PBEsol run on tetragonal Ca2Rh3NiGa4 in P-4m2, neutral gallium on the rhodium site (4-fold site), 30-atom supercell, elemental reference states finished: E_form = 1.14 eV
HSE06 run on tetragonal RuPt12Pd3 in P4/mmm, neutral interstitial carbon, 32-atom supercell, elemental reference states (remark: doubtful: it includes the strain energy of another functional's geometry) finished: E_form = 1.54 eV
HSE06 run on Ti3Ta2NbRu6 in I4/mmm, neutral Ta vacancy, 24-atom cell finished: density of electronic states g(E) within roughly 0.4 eV on either side of the Fermi level = 0.250 states/eV per atom
MACE-MPA-0 (machine-learned potential) run on orthorhombic AuBiOS in Cmme, silicon-on-bismuth substitution, 1 out of 8 finished: ΔE_sub = -1.03 eV
PBEsol run on orthorhombic In2GaAlN4 in Amm2, neutral indium monovacancy, 32-atom supercell, elemental reference states finished: E_form = 6.02 eV
r2SCAN+rVV10 run on monoclinic SnMoSe4 in Cm, 2D form, N = 4 layers finished: density of electronic states g(E) within roughly 0.2 eV on either side of the Fermi level = 0.399 states/eV per atom
PBEsol run on brannerite UTi2O6 (010), 5.6-Å-thick slab finished: ionization potential = 3.65 eV
PBEsol run on hexagonal Ti3ZnN in P6_3/mmc, oxygen-on-nitrogen substitution, 1 out of 6 finished: density of electronic states g(E) within roughly 0.4 eV on either side of the Fermi level = 0.467 states/eV per atom
PBE0 run on calcium titanate-type magnesium aluminum oxide, sulfur-on-oxygen substitution (next to 2 Al and 2 Mg), 1 out of 40 finished: theoretical maximum bandgap in the neighbourhood of the Fermi energy = 6.270 eV, theoretical E_gap (HOMO-LUMO) = 6.270 eV
r2SCAN+D3(BJ)+SOC run on trigonal Ta2W2S7Te in P3m1, neutral tellurium on the sulfur site (site 3 of 7), simulation box of 36 atoms finished: density of electronic states g(E) within roughly 0.4 eV on either side of the Fermi level = 0.390 states/eV per atom
N12-SX run on β-SrCN2 in R-3m, (11-20) surface, 3.9 Å film finished: electron affinity χ = 1.47 eV
PET-OMat-S (machine-learned potential) run on orthorhombic Y2CoNi3As4 in C222, iron-on-nickel substitution (5-fold site), 1 out of 9 finished: ΔE_sub = 0.61 eV
PBEsol run on tetragonal Ti3Co2Cu (110) in P4/mmm, 8.3-Å-thick slab finished: surface energy per unit area = 1.94 J/m2
BEEF-vdW run on CaPdBi in Pnma, (100) surface, 14.8 Å film finished: density of electronic states g(E) within roughly 0.2 eV on either side of the Fermi level = 0.473 states/eV per atom
PBEsol run on rhombohedral K4CdBi2 (11-20) in R-3m, 6.1-Å-thick slab finished: ionization potential = 2.66 eV
r2SCAN run on Sr2Al3Sn in R-3m, Ga substituting for Al, 1 in 12 finished: unit-cell parameter a = 5.794 angstrom, c-axis length = 15.27 angstrom, mean distance between the dopant and its 6 nearest neighbours = 2.976 angstrom, per-atom volume change ΔV/V_0 = -0.099 %
LDA run on rhombohedral Ag3Cu2Al2 (11-20) in R3m, 7.0-Å-thick slab finished: density of electronic states g(E) within roughly 0.2 eV on either side of the Fermi level = 0.283 states/eV per atom
HSE06 run on Pd13Tl9 in P-3m1, neutral Pd vacancy (site 3 of 4), 44-atom cell, Tl-rich (remark: doubtful: it includes the strain energy of another functional's geometry) finished: E_form = 0.62 eV
r2SCAN run on Hf4VC5, (001) slab, approximately 11 Å thick, {100} in cubic notation, with boron replacing the outermost carbon finished: E_vac − E_F = 4.85 eV
LDA run on hexagonal close-packed barium metal (0001), 10.7-Å-thick slab finished: E_vac − E_F = 2.54 eV [experiment: Ba (Im-3m): work function 2.49 eV (average of many determinations)]
HSE06 run on tetragonal Cs2SCl4Br2 (101) in I4/mmm, 11.9-Å-thick slab finished: mean distance to the closest neighbouring atom = 2.645 angstrom, film thickness (nucleus to nucleus) = 9.200 angstrom, minimum atomic pair distance r_min = 2.280 angstrom
HSE06 run on trigonal FeCo3Pd2 (10-10) in P-3m1, 9.1-Å-thick slab (remark: doubtful: it includes the strain energy of another functional's geometry) finished: surface energy per unit area = 1.66 J/m2
rSCAN run on monoclinic Zr2WCrMo2 in C2/m (remark: doubtful: it includes the strain energy of another functional's geometry) finished: ΔE_f = -0.05 eV per atom
r2SCAN run on tetragonal FePtNi2 in P4/mmm, neutral iron on the nickel site, 32-atom supercell, elemental reference states finished: E_form = 0.05 eV